{"compound": "Mg₂V₄O₉", "space_group": "#15", "method": "r2SCAN+U", "average volume per atom [A^3/atom]": 9.9}